Simulation summary

With r2SCAN+rVV10, we obtain for GaGeS3 (space group P-31m, No. 162) a calculated band gap of 1.43 eV.
With r2SCAN, we obtain for NiZnSb (space group F-43m, No. 216) an intermediate principal plasma energy normalized to the largest of 1, a fraction of incident solar radiation absorbed by a flat surface of 39 %, a luminous transmittance in daylight (10 nm film) of 30 %, a Q_LSP (−ε′/ε″) at 633 nm of 0.00, an optical reflectance for 633 nm light of 37 % and a reflectance difference between polarizations at 633 nm of 0 points.
Calculations on Cs2HgAlBr6 (space group Fm-3m, No. 225) with r2SCAN+rVV10 yield a density ρ of 4.94 g cm⁻³, an energy above the lowest-energy combination of other phases of 99 meV atom⁻¹, a crystal binding energy relative to isolated atoms of 2.87 eV per atom and a DOS at EF of 0.17 per eV per atom.
With r2SCAN, we obtain for a (1 1 1) slab of Heusler-type trimanganese silicide a surface formation energy of 1.74 J m-2.
With r2SCAN+rVV10, we obtain for HgGa4Sb4Te (space group Cm, No. 8) a mean atomic volume of 29.6 Å3/atom.
Calculations on ScHf2Sn (space group Cmcm, No. 63) with linear response in r2SCAN yield an electron-phonon coupling strength of 0.34.
Calculations on Hf2O(PO4)2 (hafnium oxide phosphate) (space group Cmce, No. 64) with r2SCAN yield an incompressibility of 169 GPa.
Calculations on wolframite-type scandium tantalate with the Bethe-Salpeter equation (on r2SCAN's bands) yield a Bethe-Salpeter binding energy Eb of the first singlet exciton of 0.868 eV, a singlet–triplet exchange splitting of the lowest exciton of 106.3 meV, an energy spacing from the lowest singlet exciton (S1) to the first nondark one of 112 meV and an energy of the first bright exciton relative to the lowest singlet exciton of 176 meV.